Calculated properties

[phonons alone in r2SCAN, at 300 K] LaMg4Pd intermetallic in Cmcm, spin-orbit: if heavy: phonon-limited electrical resistivity at room temperature = 41.51 μΩ-cm, electron MFP at room temperature (r²SCAN, incl. SOC correction if any) = 4.3 nm
[DFT-r2SCAN] FeGaAl intermetallic in I4mm: volume per atom = 12.9 Å³/atom
[DFT-HSE06] Ba2CoTeO6 in C2/m: largest local moment = 2.65 Bohr magnetons, net magnetization = 0.00 T
[DFT-HSE06] Th2N2Se in P-3m1: calculated smallest direct band-gap energy Eg,dir = 2.45 eV
[DFT-r2SCAN] strontium silver fluoride (SrAg3F6) in P21/c: compression modulus = 59 GPa
[DFT-r2SCAN] lanthanum rhodium antimonide (LaRh3Sb2) in Pnma: shear modulus μ = 25 GPa, Young modulus = 70 GPa
[revTPSS] Pd5CuIn2 in Pbam: calculated density = 11.22 g/cm³, DOS at the Fermi level = 0.32 per eV per atom
[Boltzmann equation in r2SCAN] rubidium cadmium chloride (Rb4CdCl6) in R-3c: mean phonon Γ/ω at room temperature (r2SCAN BTE) = 7.94 %
[DFT-r2SCAN] yttrium gallium oxide (Y4Ga2O) in I4/mmm, (103) facet: work function φ = 2.61 eV
[derived from AMSET without the carriers' screening of phonons (r2SCAN's bands fitted to HSE06's, with spin-orbit coupling), and from the phonons' Boltzmann equation (r2SCAN+rVV10)] HgAg2SiTe4 in I-4, temperature: 300: figure of merit zT at 600 K and optimal hole doping, with κl scaled from its 300 K value = 1.66
[r2SCAN+rVV10] Rb2SnAs2 in Ibam, (010) surface: VBM depth below vacuum = 2.93 eV
[DFT-r2SCAN] La6ZrO12 in R-3, (31-42) surface: work function φ = 4.46 eV
[DFT-r2SCAN] lanthanum copper antimonide (LaCuSb2) in P4/nmm: calculated density = 7.37 g/cm³, decomposition energy ΔEd (compound minus competing phases) = -12 meV/atom, cohesion energy = 4.06 eV atom⁻¹, DOS at the Fermi level = 0.37 per eV per atom
[DFT-r2SCAN] calcium zirconium oxide (Ca2ZrO4) in Pbam, (110) facet: specific surface energy = 1.27 J/m2
[PBEsol, with independent particles] IrAl3 in P63/mmc, gap: HSE06: film thickness required to reach an optical density of 3 at 193 nm = 35 nm, film refractive index at 193 nm = 1.84, extinction coefficient κ of the film at a wavelength of 193 nm = 3.01
[strained cells' levels (r2SCAN, without spin-orbit coupling)] K3SiTe3 in C2/m: electron deformation potential = 0.4 eV
[DD-RSH-CAM with spin-orbit coupling] GaSrGeH in P3m1: calculated energy gap = 0.91 eV
[phonons at Γ and the response to a field (r2SCAN)] gold indium gallium oxide (Au2InGaO4) in P-3m1: εs (AMSET input) = 10.9, effective POP energy = 59 meV
[r2SCAN+rVV10] calcium cadmium telluride (Ca3CdTe4) in P-43m: volume per atom = 41.4 Å³/atom
[DFT-r2SCAN] Sr3Zn3Al2 intermetallic in Cmcm: calculated density = 4.10 g/cm³, decomposition energy ΔEd (compound minus competing phases) = 19 meV/atom, cohesion energy = 2.37 eV atom⁻¹, DOS at the Fermi level = 0.49 per eV per atom
[DFT-HSE06] RbAs in P212121: calculated energy gap = 1.24 eV
[DFT-r2SCAN] BaBAsO5 in P3121: hydrostatic piezoelectric charge coefficient = 0.0 pC/N, maximum shear piezoelectric coefficient = 4.3 pC/N, max. thickness-shear k² = 0.9 %, piezoelectric sensing figure of merit of a clamped film = 3.45 GV/m
[DFT-r2SCAN] thorium tantalum silicide (Th2Ta3Si4) in P21/c: resistivity ρ at 300 K = 43.7 μΩ-cm
[phonons alone in PBEsol, at 300 K] alpha-ThSi2-type LaSi2 in I41/amd: 300 K mean free path of conduction electrons = 6.5 nm